DFT results

NbOBr₃ (Aem2) was studied in r2SCAN+D3(BJ) (remark: doubtful), where its directionally averaged hole effective mass (harmonic mean) equals 1.823 mₑ. Within PBEsol+DMFT, MnFeRhGe (F4̄3m) is found to have a largest local d moment surviving at long times in the paramagnet of 3.438 Bohr magnetons and a largest unscreened (instantaneous) d-shell local moment of 3.621 Bohr magnetons. Within SevenNet-l3i5 (machine-learned potential), Mg₂InVO₆ (R3) is found to have a lowest optical-branch frequency at the BZ center (negative for an imaginary mode) of 128.7 1/cm. Rb₃K₂LiP₂ (R3̄m) was studied in PBEsol, where its volume per atom equals 31.3 Å³/atom.